Computed values

Compound  Symmetry  System  Method  Remark  Result
In₂PSb  Pm, No. 6  neutral P vacancy (site 1 of 3), 24-atom supercell  HSE  -  computed gap between filled and empty levels 0.000 eV
Cd2Hg4ZnTe7  Cm  Bi substituting for Te (site 4 of 7), 1 in 21  SG4  -  computed gap between filled and empty levels 0.000 eV
In₃Al₃P₂Sb₄  P1, No. 1  neutral Sb vacancy (site 3 of 4), 24-atom supercell  WC  -  computed gap between filled and empty levels 0.000 eV
NaCl-type CdSe  -  Hf at the Cd position, 1/16 substitution  GGA-PBEsol  -  computed gap between filled and empty levels 0.000 eV
In₂NP  P3m1, No. 156  C at the N position (site 2 of 4), 1/12 substitution  PBE0  -  computed gap between filled and empty levels 0.000 eV
InGaSe₂  Pmma, No. 51  Pb at the In position, 1/8 substitution  r²SCAN+D3(BJ)  -  computed gap between filled and empty levels 0.000 eV
Sn₃GeSi₁₀  R3m, No. 160  neutral Si vacancy (site 7 of 10), 42-atom supercell  PBE0-1/3  doubtful: the run may have ended in a false, metastable or unconverged electronic or spin state  computed gap between filled and empty levels 0.000 eV; net spin moment of the cell 0.000 μB; largest spin moment on one atom 0.042 μB
Ag₂HgO₄  I4₁/a, No. 88  Cd at the Ag position, 1/8 substitution  r²SCAN+D4  -  computed gap between filled and empty levels 0.232 eV
chalcopyrite CdGeAs₂  -  Au at the Ge position, 1/8 substitution  r²SCAN  -  computed gap between filled and empty levels 0.000 eV
tavorite LiFeSO₄F  P-1, No. 2  -  HISS  -  computed gap between filled and empty levels 5.814 eV; largest spin moment on one atom 3.603 μB
Mg₂AgO₆I  R3, No. 146  neutral native Mg interstitial, 40-atom supercell  HSE  -  computed gap between filled and empty levels 1.792 eV
CdHg7S3Te5  P1  -  DFT-LDA  -  computed gap between filled and empty levels 0.000 eV